Tl knocked out of GaAs by VASP (LDA) => displacement threshold 12.0 eV, least electron energy that displaces 673 keV, barrier against return 0.239 eV, pair's relaxation volume -3.30 Å³